HSE06 gives NaAgCl4 in P21/c a calculated E_gap of 1.89 eV. HSE06 gives Er2TeO6 in P42/mnm (remark: 4f levels left out) a calculated direct gap Eg^dir of 4.69 eV and a calculated band gap in the presence of spin-orbit coupling of 4.69 eV.